Computed values

As measured, unstrained BN (h-BN, P63/mmc) has a band gap of 6.1 eV. GW (G0W0 from PBE) gives hexagonal boron nitride (under biaxial strain of -3% in the (0001) plane) a computed band gap of 5.44 eV.

DFT (PBEsol) gives SnHfW₂Se₈ (space group #12) a computed band gap of 0.00 eV.

hybrid DFT (HSE06) predicts that tetragonal zirconium oxysulfide (under biaxial strain of -3.6% in the (110) plane, other dimensions fixed) has a computed band gap of 1.41 eV.

HSE03 predicts that Sc4GaAlAs6 (space group P3m1) has a computed band gap of 1.41 eV.